{"compound": "SiO2/GaN (polar faces)", "system": "Si atom (bonded to 3 O at 1.62 to 1.65 Å; 1.4 Å from the defect's centre; 4.0 Å into the amorphous SiO2 from the interface at the Ga face (0001) of GaN) at an O vacancy (charge 0; 3.6 Å into the amorphous SiO2 from the interface at the Ga face (0001) of GaN) in a stack", "method": "PBEsol ΔSCF on HSE06 geometries", "remark": "atoms' shifts narrowly missed their lab check; one small model of the interface; the frozen core made Si's shifts 12% too large in test molecules", "core-level Si 2p binding-energy shift (relative to the mean line inside the amorphous SiO2 without the defect) [eV]": -0.89, "initial-state part of the Si 2p shift (relative to the mean line inside the amorphous SiO2 without the defect) [eV]": -0.10, "final-state (screening) part of the Si 2p shift (relative to the mean line inside the amorphous SiO2 without the defect) [eV]": -0.79}
{"compound": "amorphous gallium zinc oxide with an atomic Ga:Zn ratio of 1:2", "system": "Zn atom (bonded to 4 O; 2.61 Å from the defect) at interstitial H (charge +1; as a hydroxyl; nearest metals Zn at 2.3 Å, Zn at 2.4 Å, Ga at 2.5 Å, Zn at 2.5 Å and Zn at 2.6 Å)", "method": "DFT-r2SCAN", "remark": "not checked against measurements; a learned potential made the glass; without the cell's charged background, about 0.2 eV higher per unit of positive charge; with the core hole its sign may differ", "initial-state Zn 1s binding-energy shift (relative to its element's mean in the defect-free film) [eV]": -0.13, "initial-state Zn 1s binding-energy shift (relative to the same atom without the defect) [eV]": 0.24}
{"compound": "Be and Sn co-doped wurtzite GaN (8.33% and 8.33% of cation sites, respectively)", "system": "no applied stress, one SQS realization with cell contents Ga40Be4Sn4N48", "method": "r²SCAN+rVV10", "remark": "this method missed its lab check", "optical permittivity perpendicular to c": 5.56, "optical permittivity along c": 5.79}
{"compound": "a-Al2O3 (7.2 OH/nm²)", "system": "reaction O-[C3H9Si]* + MoF6 → O-MoF5* + [C3H9Si]F at a full inhibitor layer of (dimethylamino)trimethylsilane (bound by SiMe3(NMe2) + H* → SiC3H9* + C2H7N; 2.7 per nm²), 1.11 nm² surface unit cell", "method": "HSE06-D3(BJ)//r²SCAN+rVV10", "remark": "not checked against measurements; one patch of a glass that a learned potential made; the slab has a lower form", "transition-state energy (relative to the separated reactants) [eV]": 0.72, "activation barrier (from the adsorbed state) [eV]": 1.22, "reaction energy (from the separated reactants to the adsorbed products) [eV]": -1.21, "reaction energy (from the separated reactants to the separated products) [eV]": -1.25}
{"compound": "non-polar Pbcn phase of HfO2 with 37.5% of the cations replaced by Sn", "system": "no applied stress, one SQS realization with cell contents Hf20Sn12O64", "method": "DFT (LDA)", "remark": "not checked against measurements; the monoclinic phase is strongly distorted", "energy relative to the monoclinic phase [meV per formula unit]": 19.6}
{"compound": "zincblende gallium phosphide", "system": "interstitial O atom, with 1 × 10²⁰ cm⁻³ of charge-neutral defects", "method": "HSE06 (partly with r²SCAN force constants) + T-matrix and Boltzmann transport", "remark": "the same calculation in r2SCAN missed its lab check; rough, as an atom is too loosely held to be harmonic", "reduction of the lattice thermal conductivity at 300 K [%]": 55, "added thermal resistivity at 300 K [m K/kW]": 11}
{"compound": "gas-phase dissociative ionization e⁻ + AlMe2(iBu) → AlMe2⁺ + iBu + 2 e⁻", "method": "ωB97M-V//ωB97X-D3(BJ)", "remark": "not checked against measurements", "thermochemical threshold energy at 0 K [eV]": 9.46}
{"compound": "clean (010) face of orthorhombic NiSi (Pnma, shortest axis b)", "system": "C atom (bonded to 2 H, C and Al; one of 2 alike) of intact adsorbed AlEt3, adsorbate coverage of 0.89 per nm²", "method": "RPBE ΔSCF on r²SCAN+rVV10 geometries", "remark": "not checked against measurements; the thin slab distorts; the surface is metastable, as it has a lower form; at best metastable, as a reacted form is lower", "core-level C 1s binding-energy shift (relative to C bonded to 2 H, C and Al in gaseous AlEt3, after adding the adsorbate-free surface's work function) [eV]": -1.67}
{"compound": "sinoite (disilicon dinitride oxide)", "system": "pair made of an interstitial H atom and F substituting for O, charge -1, spin 1/2, about Cs symmetry, nucleus: H with 2 Si at 1.76 to 1.77 Å, part of the defect, 1.76 Å from the atom with the most spin", "method": "DFT-HSE06", "remark": "this charge is never the stable one", "isotropic ¹H hyperfine coupling a [MHz]": 262, "axial ¹H hyperfine coupling b (A∥ = a + 2b) [MHz]": 3.15, "net spin on the atom (in its Voronoi cell) [electrons]": 0.193, "net s spin on the atom (in its PAW sphere) [electrons]": 0.067}
{"compound": "the product complex of the gas-phase silylation Ti(N(CH3)2)2Cl2 + SiH4 → Ti(N(CH3)2)(SiH3)Cl2 + HN(CH3)2", "system": "singlet", "method": "PBE0-D3(BJ)//ωB97X-D3(BJ)", "remark": "not checked against measurements", "enthalpy at 298 K relative to the separated reactants [kJ/mol]": 29.4}
{"compound": "thermal ALD of NbSi2 on Si-terminated NbSi2(10-12) from NbH3Cp2, then Si3H8", "system": "doses: 10 Pa for 2 s then 100 Pa for 10 s, with 5 s purges", "method": "a mean-field microkinetic model on RPBE//rev-vdW-DF2 (worse than guessing on published processes)", "remark": "this model missed its lab check; the model has no sink for the precursor's carbon, so any that stays limits growth; saturation is unsure, as dense layers rebuild the surface; no growth of NbSi2; that may be false, as this functional puts deposition too far uphill", "net Nb growth per cycle (400 °C) [atoms/nm²]": 0.00, "net Si growth per cycle (400 °C) [atoms/nm²]": 0.00}
{"compound": "amorphous InGaZnO4 of low density (5.53 g/cm³)", "system": "O atom (neighbours Ga at 1.83 Å (which has 4 O), In at 2.07 Å (5 O), In at 2.27 Å (5 O); 2.6 Å from the defect) at interstitial H (charge -1; as H on metal; nearest metals In at 1.9 Å, In at 2.0 Å, In at 3.6 Å, In at 3.7 Å and In at 3.7 Å)", "method": "DFT-r2SCAN", "remark": "such values missed their lab check; a learned potential made the glass; usually not the lowest form at this charge", "quadrupole coupling C_Q of ¹⁷O [MHz]": 3.69, "field-gradient asymmetry η": 0.71}
{"compound": "polar orthorhombic (Pca21) HfO2 with Si on 6.25% of the cation sites", "system": "(001) layer under equibiaxial strain of +1%, one Hf30Si2O64 special quasi-random cell, domain-wall-free switching with interchange of spacer and polar sublayers", "method": "r²SCAN+rVV10", "remark": "this method missed its lab check; the polar phase is strongly distorted; the path passes a structure below both polar states; real films switch at far lower fields", "intrinsic coercive field from the path's steepest slope (forward) [MV/cm]": 16.7, "intrinsic coercive field from the path's steepest slope (backward) [MV/cm]": 21.5}
{"compound": "the gas-phase dissociation BFBr → BBr + F", "method": "B2GP-PLYP-D3(BJ)//ωB97X-D3(BJ)", "remark": "not checked against measurements", "bond dissociation energy at 0 K [eV]": 5.57}
{"compound": "a-Si3N4 slab terminated by NH2 (4.3 nm⁻²) and NH (4.3 nm⁻²)", "system": "reaction N-H* + Si2Cl6 → N-Si(SiCl3)Cl2* + HCl, 1.16 nm² surface unit cell", "method": "HSE06-D3(BJ)//r²SCAN+rVV10", "remark": "not checked against measurements; its edge-sharing tetrahedra may be unusually reactive; one patch of a glass that a learned potential made; the adsorbed by-product has given its proton to another atom; the slab has a lower form", "reaction energy (from the separated reactants to the adsorbed products) [eV]": -1.52, "desorption energy of the gaseous product [eV]": 0.93}
{"compound": "polar orthorhombic (Pca21) HfO2 with Sc on 6.25% of the cation sites and compensating vacancies on 1.56% of the O sites", "system": "(001) film at -3% biaxial strain, one quasi-random Hf30Sc2O63 cell, single domain, axis 1 the long one and 3 along the polarization as counted from fluorite", "method": "DFT-r2SCAN", "remark": "not checked against measurements", "piezoelectric constant e33 [C/m²]": -0.20, "piezoelectric constant e31 [C/m²]": -0.58, "piezoelectric constant e32 [C/m²]": -1.46, "piezoelectric constant e15 [C/m²]": 0.03, "piezoelectric constant e24 [C/m²]": 0.82}
{"compound": "the reaction CH2CHCCH* → CH2CHCC* + H* on Mo(111)", "method": "RPBE//rev-vdW-DF2", "activation barrier from the adsorbed reactant [eV]": 0.37, "energy of the transition state relative to the gas-phase reactant [eV]": -2.34}
{"compound": "gas-phase dissociative electron attachment e⁻ + TiCl4(SMe2) → TiCl3(SMe2)⁻ + Cl", "method": "ωB97M-V//ωB97X-D3(BJ)", "remark": "not checked against measurements; far from the other functionals", "thermochemical threshold energy at 0 K [eV]": 1.24}
{"compound": "CH2C(O)CHO* + O* → CH2C(O)CO* + OH* step on the (111) surface of Cu", "method": "r²SCAN+rVV10//rev-vdW-DF2", "remark": "not checked against measurements", "reaction energy (each species adsorbed separately) [eV]": -0.05}
{"compound": "perovskite PbTiO3", "system": "(001) film at -1% biaxial strain, space group P4mm, pseudocubic axes a ≤ b", "method": "DFT (LDA)", "remark": "not checked against measurements; functionals give different space groups", "lattice constant a [Å]": 3.884, "lattice constant b [Å]": 3.884, "lattice constant c [Å]": 4.008, "volume per formula unit [Å³]": 60.45, "mean bond angle at the anions that join octahedra [degrees]": 169.6}
{"compound": "cubic diamond (carbon)", "system": "substitutional B dopant, in the q = -1 charge state", "method": "DFT-HSE06", "distance from B to C (the 4 nearest C) [Å]": 1.57, "stretching force constant between B and C (the 4 nearest C) [eV/Å²]": 17.2}
{"compound": "O vacancy near the interface of amorphous Al2O3 on bixbyite In2O3(001)", "system": "4.8 Å into the bixbyite In2O3 from interface 2, total charge 0, reaction: the O vacancy + H2 → 2 H on its cations", "method": "DFT-r2SCAN", "remark": "one path at one site in one model; not checked against measurements", "forward barrier [eV]": 0.63, "reverse barrier [eV]": 1.40, "reaction energy (final less initial state) [eV]": -0.77}
{"compound": "O interstitial in amorphous In-Ga-Zn-O (In:Ga:Zn = 1:1:2)", "system": "at a site where it rests at charge 0 as a peroxide ion, with O bonded to Ga at 2.13 Å, Zn at 2.16 Å, In at 2.22 Å, and O bonded to Ga at 1.91 Å, Zn at 2.10 Å, Zn at 2.11 Å, Fermi level at the conduction band minimum, against ½O2", "method": "DFT-HSE06", "remark": "a learned potential made the glass; not checked against measurements, and a related check on crystals missed; a single hole may be bound too weakly; one site in one model", "formation energy (charge -1) [eV]": 0.61}
{"compound": "β-gallium oxide", "space_group": "No. 12", "system": "pair made of the Ga vacancy and N substituting for O, charge +3, at a 4-fold site of Ga and a 3-fold site of O, C1 but nearly Cs symmetry, local vibrational mode: the 3rd highest of 3, mostly of atoms other than the defect's N", "method": "PBEsol at r²SCAN's lattice", "remark": "its lab check passed, but had no case like this; the defect's name may not fit its relaxed structure", "harmonic wavenumber [cm-1]": 902}
{"compound": "aqueous conversion of [Ga(C6H4O2)2(H2O)]⁻ (trigonal bipyramidal, singlet, ligand bound by 4 phenolic O) to [Ga(C6H4O2)2(H2O)2]⁻ (octahedral, singlet, ligand bound by 4 phenolic O)", "system": "balanced by liquid water; ligand, in any protonation state: catecholate", "method": "ωB97M-V/SMD//B3LYP-D4 with no outer waters", "remark": "not checked against measurements", "standard Gibbs energy change at 25 °C [kJ/mol]": 4.6}
{"compound": "the gas-phase dissociative electron attachment e⁻ + AsCl2Br → AsCl2⁻ + Br", "method": "PBE0-D3(BJ)//ωB97X-D3(BJ)", "remark": "not checked against measurements; a ground state's spin is unsure", "thermochemical threshold energy at 0 K [eV]": 0.95}
{"compound": "bare Ru(0001)", "system": "reaction [C4H7O]* + HfCp(NMe2)3 → NMe2* + [C4H7O]Hf(C5H5)(NMe2)2* (HfCp(NMe2)3 = (cyclopentadienyl)tris(dimethylamido)hafnium) at a full inhibitor layer of butanal (bound by butanal → C4H7O* + ½ H2; 3.8 per nm²), less one molecule per cell,, 1.57 nm² cell, gas at 10 Pa", "method": "transition-state theory on rev-vdW-DF2//r²SCAN+rVV10", "remark": "not checked against measurements; from a constrained structure, not a true saddle; with estimated vibrations", "log10 of the rate constant of the reaction from the adsorbed state in s⁻¹ (250 °C)": 0.1}
{"compound": "Si-site P-doped Si3Ge (P-4m2, P/(P+Si) = 2.08%, N_P = 7.5×10²⁰ cm⁻³)", "system": "ordered alloy, periodic array of neutral dopants, site beside 4 Si, at the undoped r2SCAN lattice, site symmetry -42m, no spin-orbit coupling", "method": "LAK on r²SCAN geometries", "remark": "the same calculation in HSE06 missed its lab check; another form is close in energy, and other methods may prefer it", "optical effective mass (undoped host with as many electrons in rigid bands) [m_e]": 0.456, "unscreened plasma energy (undoped host with as many electrons in rigid bands) [eV]": 1.51}
{"compound": "SiIN(CH3)2* → N(CH3)2* + SiI* on the Si-terminated (10-11) surface of hexagonal MoSi2", "method": "r²SCAN+rVV10//rev-vdW-DF2", "remark": "not checked against measurements", "reaction energy (each species adsorbed separately) [eV]": -0.14}
{"compound": "initially unpassivated RuAl(110) with nitrogen adsorbed to an areal density of 16.0 atoms/nm²", "system": "surface unit cell of 1.00 nm²", "method": "r²SCAN+rVV10", "remark": "a rebuilt layer, which a real surface needn't reach; from a provisional projection; r2SCAN+rVV10's magnetism here may be an artefact", "mean N-Al ICOHP (added N bonded to 3 Al and 2 Ru, with at least one of those over 0.6 Å above it) [eV]": -5.37, "mean N-Al bond order ICOBI (added N bonded to 3 Al and 2 Ru, with at least one of those over 0.6 Å above it)": 0.55, "mean N-Ru ICOHP (added N bonded to 3 Al and 2 Ru, with at least one of those over 0.6 Å above it) [eV]": -2.29, "mean N-Ru bond order ICOBI (added N bonded to 3 Al and 2 Ru, with at least one of those over 0.6 Å above it)": 0.37}
{"compound": "p(2×2)-O/Ir(111) (0.25 ML, fcc hollow)", "system": "C atom (bonded to H, 2 C and Ru, and to Ir of the surface) of intact adsorbed Ru(EtCp)2, adsorbate coverage of 0.98 per nm²", "method": "r²SCAN on r²SCAN+rVV10 geometries", "remark": "partly dissociated, with a bond stretched by over 18%", "Bader charge of C (ground state) [e]": -0.21, "Bader charge of C (with the core hole, counting its charge) [e]": -1.03, "adsorbate's gain of Bader electrons with the core hole (which overstates the charge transfer)": 0.65}
{"compound": "the gas-phase dissociative electron attachment e⁻ + GeH2(iBu) → GeH(iBu) + H⁻", "method": "r²SCAN-D4//ωB97X-D3(BJ)", "remark": "not checked against measurements", "thermochemical threshold energy at 0 K [eV]": 1.85}